Calculated properties

collision-limit rate theory on ωB97M-V//ωB97X-D3(BJ) gives the homogeneous gas reaction in which Ga(C2H5)(CH3)2 and Al(CH3)3 swap ligands to yield Ga(CH3)3 and Al(C2H5)(CH3)2 (remark: not checked against measurements; no saddle was found, and the real rate may be far lower) a log10 k_∞ at 100 °C (upper limit, k_∞ in cm³ molecule⁻¹ s⁻¹) of -10.1, a log10 k_∞ at 200 °C (upper limit, k_∞ in cm³ molecule⁻¹ s⁻¹) of -10.0, a log10 k_∞ at 300 °C (upper limit, k_∞ in cm³ molecule⁻¹ s⁻¹) of -9.9 and a log10 k_∞ at 400 °C (upper limit, k_∞ in cm³ molecule⁻¹ s⁻¹) of -9.8.
collision theory for hard spheres 5 Å across predicts that the gas-phase reaction of Nb(N(CH3)2)5 with HCl to form Nb(N(CH3)2)4Cl and HN(CH3)2 (remark: not checked against measurements; no saddle was found, and the real rate may be far lower) has a log10 k_∞ at 100 °C (upper limit, k_∞ in cm³ molecule⁻¹ s⁻¹) of -9.4, a log10 k_∞ at 200 °C (upper limit, k_∞ in cm³ molecule⁻¹ s⁻¹) of -9.4, a log10 k_∞ at 300 °C (upper limit, k_∞ in cm³ molecule⁻¹ s⁻¹) of -9.3 and a log10 k_∞ at 400 °C (upper limit, k_∞ in cm³ molecule⁻¹ s⁻¹) of -9.3.
collision-limit rate theory on CCSD(T)//ωB97X-D3(BJ) gives the gas-phase reaction HfHF3 + H2 → HfH2F2 + HF (remark: the same calculation in ωB97M-V missed its lab check on rates; no saddle was found, and the real rate may be far lower) a log10 k_∞ at 100 °C (upper limit, k_∞ in cm³ molecule⁻¹ s⁻¹) of -38.8, a log10 k_∞ at 200 °C (upper limit, k_∞ in cm³ molecule⁻¹ s⁻¹) of -32.3, a log10 k_∞ at 300 °C (upper limit, k_∞ in cm³ molecule⁻¹ s⁻¹) of -28.0 and a log10 k_∞ at 400 °C (upper limit, k_∞ in cm³ molecule⁻¹ s⁻¹) of -25.1.
collision-limit rate theory on PW6B95-D3(BJ)//ωB97X-D3(BJ) predicts that the gas-phase protolysis Cu(hfac)(cod) + CH3OH → Cu(CH3O)(cod) + Hhfac (Hhfac: hexafluoroacetylacetone (enol), cod: 1,5-cyclooctadiene, hfac: hexafluoroacetylacetonate) (remark: the same calculation in ωB97M-V missed its lab check on rates; no saddle was found, and the real rate may be far lower) has a log10 k_∞ at 100 °C (upper limit, k_∞ in cm³ molecule⁻¹ s⁻¹) of -28.7, a log10 k_∞ at 200 °C (upper limit, k_∞ in cm³ molecule⁻¹ s⁻¹) of -24.3, a log10 k_∞ at 300 °C (upper limit, k_∞ in cm³ molecule⁻¹ s⁻¹) of -21.4 and a log10 k_∞ at 400 °C (upper limit, k_∞ in cm³ molecule⁻¹ s⁻¹) of -19.3.
collision-limit rate theory on PBE0-D3(BJ)//ωB97X-D3(BJ) gives the gas-phase oxidative-addition pathway from RhCl(CO)2 + SiHCl3 to RhH(SiCl3)Cl(CO)2 (remark: the same calculation in ωB97M-V missed its lab check on rates; no saddle was found, and the real rate may be far lower; may be far slower at low pressure) a log10 k_∞ at 100 °C (upper limit, k_∞ in cm³ molecule⁻¹ s⁻¹) of -9.6, a log10 k_∞ at 200 °C (upper limit, k_∞ in cm³ molecule⁻¹ s⁻¹) of -9.6, a log10 k_∞ at 300 °C (upper limit, k_∞ in cm³ molecule⁻¹ s⁻¹) of -9.5 and a log10 k_∞ at 400 °C (upper limit, k_∞ in cm³ molecule⁻¹ s⁻¹) of -9.5.
collision-limit rate theory on CCSD(T)//ωB97X-D3(BJ) gives the homogeneous gas-phase ligand-transfer reaction [Ni(allyl)(Cp)] + GeH4 → [NiH(Cp)] + GeH3CH2CHCH2 (remark: not checked against measurements; no saddle was found, and the real rate may be far lower; a large T1 diagnostic; needs a change of spin, so may be far slower; a second search found a slower path, over a saddle) an upper-bound log10 k_inf (singlet pathway, T = 100 °C, k_inf in cm3 molecule-1 s-1) of -29.9, an upper-bound log10 k_inf (singlet pathway, T = 200 °C, k_inf in cm3 molecule-1 s-1) of -24.8, an upper-bound log10 k_inf (singlet pathway, T = 300 °C, k_inf in cm3 molecule-1 s-1) of -21.4 and an upper-bound log10 k_inf (singlet pathway, T = 400 °C, k_inf in cm3 molecule-1 s-1) of -19.0.
collision theory for hard spheres 5 Å across predicts that the gas-phase oxidative-addition pathway from Ru(CH2CHCHCH2)(CO)2 + HBr to RuH(CH2CHCHCH2)Br(CO)2 (remark: not checked against measurements; no saddle was found, and the real rate may be far lower; may be far slower at low pressure) has a log10 k_∞ at 100 °C (upper limit, k_∞ in cm³ molecule⁻¹ s⁻¹) of -9.5, a log10 k_∞ at 200 °C (upper limit, k_∞ in cm³ molecule⁻¹ s⁻¹) of -9.5, a log10 k_∞ at 300 °C (upper limit, k_∞ in cm³ molecule⁻¹ s⁻¹) of -9.4 and a log10 k_∞ at 400 °C (upper limit, k_∞ in cm³ molecule⁻¹ s⁻¹) of -9.4.
collision theory for hard spheres 5 Å across predicts that the oxidative addition Ir(acac)(CO) (g) + GeH4 (g) → IrH(GeH3)(acac)(CO) (g) (acac: acetylacetonate) (remark: not checked against measurements; no saddle was found, and the real rate may be far lower; may be far slower at low pressure) has a log10 k_∞ at 100 °C (upper limit, k_∞ in cm³ molecule⁻¹ s⁻¹) of -9.6, a log10 k_∞ at 200 °C (upper limit, k_∞ in cm³ molecule⁻¹ s⁻¹) of -9.5, a log10 k_∞ at 300 °C (upper limit, k_∞ in cm³ molecule⁻¹ s⁻¹) of -9.5 and a log10 k_∞ at 400 °C (upper limit, k_∞ in cm³ molecule⁻¹ s⁻¹) of -9.4.
collision-limit rate theory on PBE0-D3(BJ)//ωB97X-D3(BJ) predicts that the gas-phase reaction Al(OH)2Cl + H2O → Al(OH)3 + HCl (remark: the same calculation in ωB97M-V missed its lab check on rates; no saddle was found, and the real rate may be far lower) has a log10 k_∞ at 100 °C (upper limit, k_∞ in cm³ molecule⁻¹ s⁻¹) of -13.7, a log10 k_∞ at 200 °C (upper limit, k_∞ in cm³ molecule⁻¹ s⁻¹) of -12.9, a log10 k_∞ at 300 °C (upper limit, k_∞ in cm³ molecule⁻¹ s⁻¹) of -12.3 and a log10 k_∞ at 400 °C (upper limit, k_∞ in cm³ molecule⁻¹ s⁻¹) of -11.9.
collision theory for hard spheres 5 Å across predicts that the homogeneous gas reaction WCl5 + GeH2 → W(GeH2Cl)Cl4 (bond insertion) (remark: not checked against measurements; no saddle was found, and the real rate may be far lower; may be far slower at low pressure) has a log10 k_∞ at 100 °C (upper limit, k_∞ in cm³ molecule⁻¹ s⁻¹) of -9.6, a log10 k_∞ at 200 °C (upper limit, k_∞ in cm³ molecule⁻¹ s⁻¹) of -9.5, a log10 k_∞ at 300 °C (upper limit, k_∞ in cm³ molecule⁻¹ s⁻¹) of -9.5 and a log10 k_∞ at 400 °C (upper limit, k_∞ in cm³ molecule⁻¹ s⁻¹) of -9.4.
collision-limit rate theory on CCSD(T)//ωB97X-D3(BJ) predicts that the gas-phase reaction of CuI with CH3CH(CH3)OH giving Cu(CH3CH(CH3)O) and HI (remark: the same calculation in ωB97M-V missed its lab check on rates; no saddle was found, and the real rate may be far lower; the pair may be trapped as a complex) has a log10 k_∞ at 100 °C (upper limit, k_∞ in cm³ molecule⁻¹ s⁻¹) of -32.0, a log10 k_∞ at 200 °C (upper limit, k_∞ in cm³ molecule⁻¹ s⁻¹) of -27.4, a log10 k_∞ at 300 °C (upper limit, k_∞ in cm³ molecule⁻¹ s⁻¹) of -24.4 and a log10 k_∞ at 400 °C (upper limit, k_∞ in cm³ molecule⁻¹ s⁻¹) of -22.3.
collision theory for hard spheres 5 Å across gives the homogeneous gas reaction BBr3 + GeH2 → BBr2GeH2Br (bond insertion) (remark: not checked against measurements; no saddle was found, and the real rate may be far lower; may be far slower at low pressure) a log10 k_∞ at 100 °C (upper limit, k_∞ in cm³ molecule⁻¹ s⁻¹) of -9.5, a log10 k_∞ at 200 °C (upper limit, k_∞ in cm³ molecule⁻¹ s⁻¹) of -9.5, a log10 k_∞ at 300 °C (upper limit, k_∞ in cm³ molecule⁻¹ s⁻¹) of -9.4 and a log10 k_∞ at 400 °C (upper limit, k_∞ in cm³ molecule⁻¹ s⁻¹) of -9.4.
collision-limit rate theory on r²SCAN-D4//ωB97X-D3(BJ) gives the gas-phase protolysis Ir(Me-amd)(CO)2 + HI → IrI(CO)2 + HMe-amd (HMe-amd: N,N'-dimethylacetamidine, Me-amd: N,N'-dimethylacetamidinate) (remark: the same calculation in ωB97M-V missed its lab check on rates; no saddle was found, and the real rate may be far lower; the pair may be trapped as a complex; a second search found a slower path, over a saddle) a log10 k_∞ at 100 °C (upper limit, k_∞ in cm³ molecule⁻¹ s⁻¹) of -13.2, a log10 k_∞ at 200 °C (upper limit, k_∞ in cm³ molecule⁻¹ s⁻¹) of -11.7, a log10 k_∞ at 300 °C (upper limit, k_∞ in cm³ molecule⁻¹ s⁻¹) of -10.8 and a log10 k_∞ at 400 °C (upper limit, k_∞ in cm³ molecule⁻¹ s⁻¹) of -10.2.
collision theory for hard spheres 5 Å across predicts that the gas-phase oxidative addition Rh(EtCp) + CH3CH2I → Rh(C2H5)(EtCp)I (remark: not checked against measurements; no saddle was found, and the real rate may be far lower; needs a change of spin, so may be far slower; another path, which needs no crossing of spins, may set the rate; may be far slower at low pressure; backside and radical paths weren't searched) has an upper-bound log10 k_inf (singlet pathway, T = 100 °C, k_inf in cm3 molecule-1 s-1) of -9.6, an upper-bound log10 k_inf (singlet pathway, T = 200 °C, k_inf in cm3 molecule-1 s-1) of -9.6, an upper-bound log10 k_inf (singlet pathway, T = 300 °C, k_inf in cm3 molecule-1 s-1) of -9.5 and an upper-bound log10 k_inf (singlet pathway, T = 400 °C, k_inf in cm3 molecule-1 s-1) of -9.5.
collision-limit rate theory on PW6B95-D3(BJ)//ωB97X-D3(BJ) gives the gas-phase ligand exchange Hf(N(CH3)2)3Cp + Zn(C2H5)2 → Hf(N(CH3)2)2(C2H5)Cp + Zn(N(CH3)2)(C2H5) (remark: not checked against measurements; no saddle was found, and the real rate may be far lower; one step's saddle wasn't found in DFT) a log10 k_∞ at 100 °C (upper limit, k_∞ in cm³ molecule⁻¹ s⁻¹) of -18.5, a log10 k_∞ at 200 °C (upper limit, k_∞ in cm³ molecule⁻¹ s⁻¹) of -16.5, a log10 k_∞ at 300 °C (upper limit, k_∞ in cm³ molecule⁻¹ s⁻¹) of -15.2 and a log10 k_∞ at 400 °C (upper limit, k_∞ in cm³ molecule⁻¹ s⁻¹) of -14.2.
collision-limit rate theory on PBE0-D3(BJ)//ωB97X-D3(BJ) gives the homogeneous gas reaction in which Hf(C2H5)F3 and Zn(C2H5)2 swap ligands to yield Hf(C2H5)2F2 and Zn(C2H5)F (remark: not checked against measurements; no saddle was found, and the real rate may be far lower) a log10 k_∞ at 100 °C (upper limit, k_∞ in cm³ molecule⁻¹ s⁻¹) of -25.1, a log10 k_∞ at 200 °C (upper limit, k_∞ in cm³ molecule⁻¹ s⁻¹) of -21.8, a log10 k_∞ at 300 °C (upper limit, k_∞ in cm³ molecule⁻¹ s⁻¹) of -19.6 and a log10 k_∞ at 400 °C (upper limit, k_∞ in cm³ molecule⁻¹ s⁻¹) of -18.1.
collision-limit rate theory on ωB97M-V//ωB97X-D3(BJ) predicts that the gas-phase protolysis Cu(iPr-amd) + CH3CH(CH3)OH → Cu(CH3CH(CH3)O) + HiPr-amd (HiPr-amd: N,N'-diisopropylacetamidine, iPr-amd: N,N'-diisopropylacetamidinate) (remark: this method missed its lab check on rates; no saddle was found, and the real rate may be far lower; the pair may be trapped as a complex) has a log10 k_∞ at 100 °C (upper limit, k_∞ in cm³ molecule⁻¹ s⁻¹) of -16.3, a log10 k_∞ at 200 °C (upper limit, k_∞ in cm³ molecule⁻¹ s⁻¹) of -14.7, a log10 k_∞ at 300 °C (upper limit, k_∞ in cm³ molecule⁻¹ s⁻¹) of -13.7 and a log10 k_∞ at 400 °C (upper limit, k_∞ in cm³ molecule⁻¹ s⁻¹) of -13.0.
collision theory for hard spheres 5 Å across predicts that the homogeneous gas reaction Al(CH3)2Cl + SiHCl → Al(SiHCl2)(CH3)2 (bond insertion) (remark: not checked against measurements; no saddle was found, and the real rate may be far lower; may be far slower at low pressure) has a log10 k_∞ at 100 °C (upper limit, k_∞ in cm³ molecule⁻¹ s⁻¹) of -9.4, a log10 k_∞ at 200 °C (upper limit, k_∞ in cm³ molecule⁻¹ s⁻¹) of -9.4, a log10 k_∞ at 300 °C (upper limit, k_∞ in cm³ molecule⁻¹ s⁻¹) of -9.4 and a log10 k_∞ at 400 °C (upper limit, k_∞ in cm³ molecule⁻¹ s⁻¹) of -9.3.
collision theory for hard spheres 5 Å across gives the gas-phase oxidative addition Rh(hfac)(CO) + HI → RhH(hfac)I(CO) (hfac: hexafluoroacetylacetonate) (remark: not checked against measurements; no saddle was found, and the real rate may be far lower; may be far slower at low pressure) a log10 k_∞ at 100 °C (upper limit, k_∞ in cm³ molecule⁻¹ s⁻¹) of -9.6, a log10 k_∞ at 200 °C (upper limit, k_∞ in cm³ molecule⁻¹ s⁻¹) of -9.6, a log10 k_∞ at 300 °C (upper limit, k_∞ in cm³ molecule⁻¹ s⁻¹) of -9.5 and a log10 k_∞ at 400 °C (upper limit, k_∞ in cm³ molecule⁻¹ s⁻¹) of -9.5.
collision-limit rate theory on PBE0-D3(BJ)//ωB97X-D3(BJ) gives the gas-phase ligand exchange CuI + BCl3 → CuCl + BCl2I (remark: not checked against measurements; no saddle was found, and the real rate may be far lower) a log10 k_∞ at 100 °C (upper limit, k_∞ in cm³ molecule⁻¹ s⁻¹) of -19.0, a log10 k_∞ at 200 °C (upper limit, k_∞ in cm³ molecule⁻¹ s⁻¹) of -16.8, a log10 k_∞ at 300 °C (upper limit, k_∞ in cm³ molecule⁻¹ s⁻¹) of -15.4 and a log10 k_∞ at 400 °C (upper limit, k_∞ in cm³ molecule⁻¹ s⁻¹) of -14.4.
collision-limit rate theory on CCSD(T)//ωB97X-D3(BJ) predicts that the gas-phase reaction Mo(NH2)3Cl + NH3 → Mo(NH2)4 + HCl (remark: the same calculation in ωB97M-V missed its lab check on rates; no saddle was found, and the real rate may be far lower; needs a change of spin, so may be far slower) has an upper-bound log10 k_inf (singlet pathway, T = 100 °C, k_inf in cm3 molecule-1 s-1) of -22.7, an upper-bound log10 k_inf (singlet pathway, T = 200 °C, k_inf in cm3 molecule-1 s-1) of -20.2, an upper-bound log10 k_inf (singlet pathway, T = 300 °C, k_inf in cm3 molecule-1 s-1) of -18.6 and an upper-bound log10 k_inf (singlet pathway, T = 400 °C, k_inf in cm3 molecule-1 s-1) of -17.4.
collision theory for hard spheres 5 Å across gives the gas-phase oxidative-addition pathway from Co(CO)3 + Cl2 to CoCl2(CO)3 (remark: not checked against measurements; no saddle was found, and the real rate may be far lower; may be far slower at low pressure) a log10 k_∞ at 100 °C (upper limit, k_∞ in cm³ molecule⁻¹ s⁻¹) of -9.5, a log10 k_∞ at 200 °C (upper limit, k_∞ in cm³ molecule⁻¹ s⁻¹) of -9.4, a log10 k_∞ at 300 °C (upper limit, k_∞ in cm³ molecule⁻¹ s⁻¹) of -9.4 and a log10 k_∞ at 400 °C (upper limit, k_∞ in cm³ molecule⁻¹ s⁻¹) of -9.4.
collision theory for hard spheres 5 Å across gives the gas-phase abstraction Rh(EtCp)(CO)2 + Cl → Rh(cyclo[C(CHCH3)CHCHCHCH])(CO)2 + HCl (remark: not checked against measurements; no saddle was found, and the real rate may be far lower) a log10 k_∞ at 100 °C (upper limit, k_∞ in cm³ molecule⁻¹ s⁻¹) of -9.4, a log10 k_∞ at 200 °C (upper limit, k_∞ in cm³ molecule⁻¹ s⁻¹) of -9.4, a log10 k_∞ at 300 °C (upper limit, k_∞ in cm³ molecule⁻¹ s⁻¹) of -9.3 and a log10 k_∞ at 400 °C (upper limit, k_∞ in cm³ molecule⁻¹ s⁻¹) of -9.3.
collision-limit rate theory on CCSD(T)//ωB97X-D3(BJ) predicts that the gas-phase reaction Sc(CH3O)2Br + CH3OH → Sc(CH3O)3 + HBr (remark: the same calculation in ωB97M-V missed its lab check on rates; no saddle was found, and the real rate may be far lower) has a log10 k_∞ at 100 °C (upper limit, k_∞ in cm³ molecule⁻¹ s⁻¹) of -16.4, a log10 k_∞ at 200 °C (upper limit, k_∞ in cm³ molecule⁻¹ s⁻¹) of -15.0, a log10 k_∞ at 300 °C (upper limit, k_∞ in cm³ molecule⁻¹ s⁻¹) of -14.1 and a log10 k_∞ at 400 °C (upper limit, k_∞ in cm³ molecule⁻¹ s⁻¹) of -13.5.